r2SCAN+U+rVV10 predicts that orthorhombic WSCl₂ [Cmcm, orthorhombic] has a volume of 24 Å^3/atom. r²SCAN predicts that rhombohedral BAsO₃ [R3c, rhombohedral] has a volume of 14 Å^3/atom.